DFT results

formula & symmetry & case & functional & remark & result & measured \\
\hline
ordered Sn$_{0.6}$Si$_{0.4}$ & I4$_{1}$/amd, No. 141 & - & GFN1-xTB (tight binding) & - & single-crystal elastic constant C44 25.96 GPa; VRH Poisson's ratio 0.356; Vickers hardness (empirical model) 3.163 GPa; isotropic aggregate V$_{P}$ 4.399 km s⁻¹; transverse sound velocity v$_{t}$ of the polycrystalline aggregate 2.082 km s⁻¹; Debye temperature from elastic wave velocities 228.8 K & - \\
rock-salt GaSb & - & - & HSE & doubtful: it includes the strain energy of another functional's geometry & heat of formation 0.06 eV per atom & GaSb (F-43m): formation enthalpy = -41.8 kJ/mol, or -0.217 eV/atom (298 K) \\
La$_{4}$TeSe$_{3}$S$_{2}$ & Pm, No. 6 & - & rVV10 & - & B$_{0}$ 29 GPa & - \\
ordered Zr$_{0.5}$Hf$_{0.5}$O$_{2}$ & I4$_{1}$/a, No. 88 & - & HSE & - & calculated energy gap 5.96 eV & - \\
LuTe & P-6m2 & - & AM05 & - & electronic density of states near the Fermi level (within about 0.2 eV) 1.006 states/eV per atom; avg. Fermi velocity v$_{F}$ 3.776 10⁵ m/s & - \\
PbGaAlSe$_{4}$ & P4/nbm, No. 125 & - & MACE-MPA-0 (machine-learned potential) & without LO-TO splitting & maximum zone-center phonon frequency (no LO-TO splitting) 355 cm⁻¹ & - \\
InGa$_{2}$AlO$_{6}$ & R-3, No. 148 & - & HLE16 & - & calculated min. direct gap 3.768 eV & - \\
Sc4InAl2N7 & R3m & - & r²SCAN & - & atomic volume 10.7 Å³/atom & - \\
InAl3As2Sb2 & Pm & - & GGA-PBEsol & - & isotropic aggregate V$_{P}$ 4.651 km s⁻¹; transverse sound velocity v$_{t}$ of the polycrystalline aggregate 2.558 km s⁻¹; Debye temperature from elastic wave velocities 282.6 K & - \\
W3Ta8Mo & Immm & at 4 GPa & r2SCAN+SOC & - & electronic density of states near the Fermi level (within about 0.4 eV) 0.921 states/eV per atom & - \\
CaLa$_{2}$In & P4/mmm, No. 123 & - & GGA-PBEsol & - & electronic density of states near the Fermi level (within about 0.2 eV) 1.422 states/eV per atom; avg. Fermi velocity v$_{F}$ 2.516 10⁵ m/s; Drude plasma energy ħω_p averaged over directions 2.964 eV; intraband plasma frequency ω$_{p}$ (E ∥ ab) 3.307 eV; Drude ħω_p (c-axis component) 2.115 eV; (ρλ)_avg over directions 16.50 10⁻¹⁶ Ω m² & - \\
CaYPt2 & P4/mmm & -1.5% uniaxial strain along [001] & LDA & - & wavenumber of the lowest-lying optical phonon at the Brillouin zone centre (negative if imaginary) 80.74 cm⁻¹ & - \\
HfTaAl2 & Cmmm & - & MS1 & - & electronic density of states near the Fermi level (within about 0.2 eV) 0.554 states/eV per atom; avg. Fermi velocity v$_{F}$ 5.057 10⁵ m/s & - \\
HIrS2 & R3m & - & MACE-MPA-0 (machine-learned potential) & doubtful: it relaxed to a cell whose proportions differ from the given one's by over 8%; without LO-TO splitting & maximum zone-center phonon frequency (no LO-TO splitting) 2275 cm⁻¹ & - \\
marcasite-type RuN$_{2}$ & - & +3% axial strain in the [001] direction & r2SCAN-L & - & atomic volume 9.3 Å³/atom & - \\
Sc2SSeH2 & P-3m1 & - & SCAN & - & atomic volume 13.3 Å³/atom & - \\
Cs$_{3}$SO$_{4}$H & P-43m, No. 215 & cell parameters taken from Cs$_{3}$SO$_{4}$F & GGA-PBEsol & without LO-TO splitting & maximum zone-center phonon frequency (no LO-TO splitting) 1056 cm⁻¹ & - \\
CuRh$_{2}$ & P-3m1, No. 164 & cell parameters taken from IrRh$_{2}$ & GGA-PBEsol & - & electronic density of states near the Fermi level (within about 0.2 eV) 1.245 states/eV per atom; avg. Fermi velocity v$_{F}$ 3.595 10⁵ m/s; Drude plasma energy ħω_p averaged over directions 6.607 eV; intraband plasma frequency ω$_{p}$ (E ∥ ab) 6.915 eV; Drude ħω_p (c-axis component) 5.946 eV; (ρλ)_avg over directions 5.942 10⁻¹⁶ Ω m² & - \\
ordered Cd$_{0.25}$Hg$_{0.75}$Te & Amm2, No. 38 & - & PBEsol+D3 & - & calculated energy gap 0.00 eV & - \\
MnFeAl$_{3}$ & Cmcm, No. 63 & - & PET-OMat-S (machine-learned potential) & - & atomic volume 12.8 Å³/atom & - \\
AgCN & R3m, No. 160 & - & PET-MAD-S 1.6+D3(BJ) (machine-learned potential) & doubtful: it relaxed to a cell whose proportions differ from the given one's by over 8% & wavenumber of the lowest-lying optical phonon at the Brillouin zone centre (negative if imaginary) 143.3 cm⁻¹ & - \\
HfTe & I41md & - & LDA & - & atomic volume 22.5 Å³/atom & - \\
ordered SnS$_{0.25}$Te$_{0.75}$ & R-3m, No. 166 & - & r²SCAN & without LO-TO splitting & maximum zone-center phonon frequency (no LO-TO splitting) 181 cm⁻¹ & - \\
AuBiS$_{2}$ & R-3m, No. 166 & - & LDA & without LO-TO splitting & maximum zone-center phonon frequency (no LO-TO splitting) 407 cm⁻¹ & - \\